DFT results

## Ba2La2Mn4O11 [No. 65], double counting: following, kelvin: 600
PBEsol+DMFT at 600 K results
magnetic ions' share of the states at the poorer edge of that gap: 65 %